Calculated properties

GaIn2ScCl6 (Fm-3m) / r2SCAN+rVV10 / hole mass in the heaviest direction: 0.64 mₑ / holes' distance to the next band at their edge: 2.17 eV / electrons' least distance to the next band, among the states near their edge: 0.25 eV / holes' least distance to the next band, among the states near their edge: 2.05 eV / distance from the electrons' edge to the other spin's: 0.00 eV / distance from the holes' edge to the other spin's: 0.00 eV
lead carbodiimide (C2/m) / r2SCAN+rVV10 / hole mass in the heaviest direction: 3.95 mₑ / holes' distance to the next band at their edge: 0.75 eV / electrons' least distance to the next band, among the states near their edge: 1.40 eV / holes' least distance to the next band, among the states near their edge: 0.41 eV / hole mass in the lightest direction within the layers: 0.33 mₑ / ratio of the heaviest to the lightest hole mass within the layers: 4.5
FeCaO2 (P-421m) / r2SCAN / hole mass in the heaviest direction: 7.12 mₑ / holes' distance to the next band at their edge: 0.00 eV / electrons' least distance to the next band, among the states near their edge: 0.67 eV / holes' least distance to the next band, among the states near their edge: 0.00 eV
CaAs2O6 (P-31m) / r2SCAN / hole mass in the heaviest direction: 8.31 mₑ / holes' distance to the next band at their edge: 0.21 eV / least vertical distance from the electrons' band to the next, near its edge: 1.64 eV / holes' least distance to the next band, among the states near their edge: 0.01 eV
PbSr3S4 (Pm-3m) / r2SCAN / hole mass in the heaviest direction: 0.21 mₑ / holes' distance to the next band at their edge: 1.43 eV / electrons' least distance to the next band, among the states near their edge: 0.00 eV / holes' least distance to the next band, among the states near their edge: 1.32 eV / distance from the electrons' edge to the other spin's: 0.00 eV / distance from the holes' edge to the other spin's: 0.00 eV
AuLuCs2I6 (Fm-3m) / r2SCAN+rVV10 / hole mass in the heaviest direction: 0.62 mₑ / holes' distance to the next band at their edge: 0.00 eV / electrons' least distance to the next band, among the states near their edge: 1.99 eV / holes' least distance to the next band, among the states near their edge: 0.00 eV
SnCaN2 (Pna21) / r2SCAN / hole mass in the heaviest direction: 9.16 mₑ / holes' distance to the next band at their edge: 0.20 eV / electrons' least distance to the next band, among the states near their edge: 2.28 eV / holes' least distance to the next band, among the states near their edge: 0.07 eV
trigonal antimony(III) iodide / r2SCAN+D3 / hole mass in the heaviest direction: 3.038 mₑ / holes' distance to the next band at their edge: 0.51 eV / ratio of the heavier carrier's mean mass to the lighter one's: 2.17 / mean mass of the heavier carrier: 2.38 mₑ
CrKSe2 (R-3m) / r2SCAN / hole mass in the heaviest direction: 6.03 mₑ / holes' distance to the next band at their edge: 0.00 eV / electrons' least distance to the next band, among the states near their edge: 0.76 eV / holes' least distance to the next band, among the states near their edge: 0.00 eV
Al2SiO5 (Pnnm) / r2SCAN / hole mass in the heaviest direction: 11.86 mₑ / holes' distance to the next band at their edge: 0.17 eV / electrons' least distance to the next band, among the states near their edge: 1.90 eV / holes' least distance to the next band, among the states near their edge: 0.05 eV / distance from the electrons' edge to the other spin's: 0.00 eV / distance from the holes' edge to the other spin's: 0.00 eV
LuYB2O6 (R-3) / r2SCAN / hole mass in the heaviest direction: 2.62 mₑ / holes' distance to the next band at their edge: 0.80 eV / electrons' least distance to the next band, among the states near their edge: 0.51 eV / holes' least distance to the next band, among the states near their edge: 0.30 eV / distance from the electrons' edge to the other spin's: 0.00 eV / distance from the holes' edge to the other spin's: 0.00 eV
LiSH (R3m) / r2SCAN+rVV10 / hole mass in the heaviest direction: 3.43 mₑ / holes' distance to the next band at their edge: 0.00 eV / least vertical distance from the electrons' band to the next, near its edge: 3.15 eV / holes' least distance to the next band, among the states near their edge: 0.00 eV / distance from the electrons' edge to the other spin's: 0.00 eV / distance from the holes' edge to the other spin's: 0.00 eV
tin(II) bromide iodide (Imma) / r2SCAN+rVV10 / hole mass in the heaviest direction: 2.94 mₑ / holes' distance to the next band at their edge: 0.34 eV / electrons' least distance to the next band, among the states near their edge: 0.00 eV / holes' least distance to the next band, among the states near their edge: 0.03 eV
GaSbO4 (I41md) / r2SCAN / hole mass in the heaviest direction: 2.07 mₑ / holes' distance to the next band at their edge: 0.63 eV / electrons' least distance to the next band, among the states near their edge: 3.22 eV / holes' least distance to the next band, among the states near their edge: 0.53 eV / distance from the electrons' edge to the other spin's: 0.00 eV / distance from the holes' edge to the other spin's: 0.00 eV
HfCuLiSe2S (Cmcm) / r2SCAN / hole mass in the heaviest direction: 8.60 mₑ / holes' distance to the next band at their edge: 0.16 eV / electrons' least distance to the next band, among the states near their edge: 0.08 eV / holes' least distance to the next band, among the states near their edge: 0.10 eV / distance from the electrons' edge to the other spin's: 0.00 eV / distance from the holes' edge to the other spin's: 0.00 eV
InSb2S4Cl (C2/m) / r2SCAN+rVV10 / hole mass in the heaviest direction: 4.56 mₑ / holes' distance to the next band at their edge: 0.28 eV / electrons' least distance to the next band, among the states near their edge: 0.03 eV / holes' least distance to the next band, among the states near their edge: 0.07 eV / mean hole mass within the layers: 0.97 mₑ